r2SCAN+rVV10 predicts that the ligand transfer F* + SiHCl(CH3)2 → H* + SiFCl(CH3)2, which hands H to a top In atom (originally bonded to 3 O and 3 F) on bixbyite-structure In2O3(111) fluorinated to 3.4 F per nm² (1.78 nm² supercell) has a H-In distance at the transition state (a bond that the reaction forms) of 1.81 Å, a Si-F distance at the transition state (a bond that the reaction forms) of 1.82 Å, a Si-H distance at the transition state (a bond that the reaction breaks) of 1.74 Å, a F-In distance at the transition state (a bond that the reaction breaks) of 3.08 Å and a lower bound on the transition state's imaginary frequency of 95 cm-1.